crystal	functional	remark	energy of the proposed path's top above the adsorbed reactant [eV]
elementary step *HfNBr3 → *HfBr3 + *N on the Hf/N-terminated (100) facet of HfN	rev-vdW-DF2	this method missed its lab check; no saddle, and the path may rise further	2.92